DFT results

Within LDA, the (0001) face of RhPt₂Ga₂ [P3̄m1, #164] (10.4 Å thick film) (remark: doubtful: it includes the strain energy of another functional's geometry) is found to have an E_surf of 1.59 J/m².
The (101̄0) face of HfTiSi [P6̄2m, #189] (18.0 Å thick film) was studied in r²SCAN, where its E_surf equals 2.55 J/m².
The (112̄0) face of WAlN₂ [P3m1, #156] (7.5 Å thick film) was studied in optB88-vdW (remark: doubtful: it includes the strain energy of another functional's geometry), where its E_surf equals 1.93 J/m².
The (001) surface of TaMoB [Cmcm] (7.9 Å film) was studied in BEEF-vdW (remark: doubtful: it includes the strain energy of another functional's geometry), where its E_surf equals 3.63 J/m².